Calculated properties

HfNb2Si2 [P4/mbm], (100) surface, 13.6 Å film
functional: r2SCAN+SOC
average DOS within approximately ±0.2 eV of the Fermi level: 0.560 states/eV per atom

Ti3TaW4 [Cmm2], (100) face, film thickness 7.9 Å
functional: HISS
average DOS within approximately ±0.2 eV of the Fermi level: 0.694 states/eV per atom

BaPdAlSi2 [I-4m2], (100) face, film thickness 6.4 Å
functional: PBEsol
average DOS within approximately ±0.2 eV of the Fermi level: 0.563 states/eV per atom

SrCaAuAg, thin film exposing the (110) face, with a thickness of about 8 Å
functional: HSE06
average DOS within approximately ±0.2 eV of the Fermi level: 0.564 states/eV per atom

PdZn5 [Cmmm], (010) face, film thickness 17.3 Å
functional: PBEsol
average DOS within approximately ±0.2 eV of the Fermi level: 0.289 states/eV per atom

Hf4RuRh3 [I4/mmm], (100) face, film thickness 11.3 Å
functional: PBEsol
average DOS within approximately ±0.2 eV of the Fermi level: 0.606 states/eV per atom

Ir3CuAl4 [P4/mmm], (110) face, film thickness 10.5 Å
functional: BEEF-vdW
remark: doubtful
average DOS within approximately ±0.2 eV of the Fermi level: 0.378 states/eV per atom

Ag6Al [R-3], (0001) face, film thickness 7.0 Å
functional: HISS
remark: doubtful
average DOS within approximately ±0.2 eV of the Fermi level: 0.298 states/eV per atom

HfNiGa [P-62m], (10-10) face, film thickness 11.8 Å
functional: PBEsol
average DOS within approximately ±0.2 eV of the Fermi level: 0.582 states/eV per atom

Mg4CuZn [I422], (100) face, film thickness 16.4 Å
functional: optB88-vdW
remark: doubtful
average DOS within approximately ±0.2 eV of the Fermi level: 0.404 states/eV per atom

Ti5VGa6 [Immm], (001) face, film thickness 5.8 Å
functional: HSE06
average DOS within approximately ±0.2 eV of the Fermi level: 0.530 states/eV per atom

Mg2Ag2In, thin film exposing the (100) face, film thickness ~8 Å, plane indexed on the ordered lattice, Hg replacing the outermost Ag atoms
functional: SCAN+rVV10
remark: doubtful
average DOS within approximately ±0.2 eV of the Fermi level: 0.353 states/eV per atom

Ca2YAu2AgIn3 [Amm2]
functional: MGGAC
remark: doubtful
average DOS within approximately ±0.2 eV of the Fermi level: 0.506 states/eV per atom

Zr2TiVN4 [R3m], (11-20) face, film thickness 4.6 Å
functional: HSE03
average DOS within approximately ±0.2 eV of the Fermi level: 0.487 states/eV per atom

ScSe [P-6m2], (11-20) surface, 5.4 Å film
functional: r2SCAN+rVV10
average DOS within approximately ±0.2 eV of the Fermi level: 0.734 states/eV per atom

ZrTiPd [P4/nmm], (001) face, film thickness 10.5 Å
functional: BEEF-vdW
average DOS within approximately ±0.2 eV of the Fermi level: 1.912 states/eV per atom

Y4Au3Zn [P4/mmm], (110) surface, 12.6 Å film
functional: LDA
average DOS within approximately ±0.2 eV of the Fermi level: 0.794 states/eV per atom

Zr3Pt3ZnAl2, thin film exposing the (010) face, t_film ≈ 12 Å, surface ∥ parent {10-10}_hex
functional: SCAN+rVV10
average DOS within approximately ±0.2 eV of the Fermi level: 0.609 states/eV per atom

Mg5La6Ag [Cmmm], (010) face, film thickness 16.5 Å
functional: BEEF-vdW
average DOS within approximately ±0.2 eV of the Fermi level: 1.347 states/eV per atom

BaMgAuGa2 [Imm2], (100) face, film thickness 4.5 Å
functional: r²SCAN
average DOS within approximately ±0.2 eV of the Fermi level: 0.436 states/eV per atom

Ti3Ru2Pt [P4/mmm]
functional: PBEsol
average DOS within approximately ±0.2 eV of the Fermi level: 0.926 states/eV per atom
arithmetic mean of the Voigt and Reuss shear moduli: 76.29 GPa
Hill-averaged Young's modulus: 205.5 GPa
elastic tensor component C11: 315.8 GPa
elastic tensor component C12: 173.7 GPa
elastic tensor component C13: 181.5 GPa

ordered Ta0.5Nb0.5Ge2 [C2/m]
functional: HSE12+SOC
average DOS within approximately ±0.2 eV of the Fermi level: 0.219 states/eV per atom

MgY3Pd2CuAl2 [Amm2], (010) face, film thickness 12.3 Å
functional: r2SCAN+rVV10
average DOS within approximately ±0.2 eV of the Fermi level: 0.606 states/eV per atom

U2SbAsSe2 [P2_1/m], (010) face, film thickness 8.0 Å
functional: PBEsol
average DOS within approximately ±0.2 eV of the Fermi level: 2.388 states/eV per atom
spin polarization around the Fermi energy: 81.27 %
largest local spin magnetic moment μ_spin: 2.094 Bohr magnetons